Computed values

Within DFT (r2SCAN), rhombohedral Al4MnPd2 (space group R-3m) (elements: Al and Mn) is found to have a lowest E_f(Al_Mn + Mn_Al) of 1.30 eV.